{"formula": "V2ZrSe4Te2", "sg": "P3m1", "case": "ferromagnetic", "xc": "mBEEF", "average DOS within approximately ±0.4 eV of the Fermi level [states/eV per atom]": 0.530, "spin polarization ratio near the Fermi energy [%]": 61.50, "largest on-site spin moment [Bohr magnetons]": 1.685}
{"formula": "TiTa2Sr3O9", "sg": "P-3m1", "case": "under uniaxial strain of -0.8% in the [11-20] direction", "xc": "r²SCAN", "unit-cell parameter a [Å]": 5.646, "lattice parameter c [Å]": 6.944, "calculated density [g/cc]": 7.109, "average nearest-neighbor distance [Å]": 2.148, "min. Ti–1NN distance [Å]": 1.990, "d_max from Ti to its first coordination shell [Å]": 1.999}
{"formula": "C12H12Br2Cl2AgN2", "sg": "P-1", "xc": "r2SCAN+D4", "average DOS within approximately ±0.4 eV of the Fermi level [states/eV per atom]": 0.091}
{"formula": "Ta2AlLuN4O2", "sg": "Fmm2", "xc": "mBEEF", "remark": "doubtful: it includes the strain energy of another functional's geometry", "formation energy from the elements [eV per atom]": -1.5}